Computed values

r2SCAN+rVV10 predicts that the orthorhombic AuBiK2 (100) surface [Cmcm] (terminated by K over AuBi, from the bulk band edges) has an IP of 2.02 eV.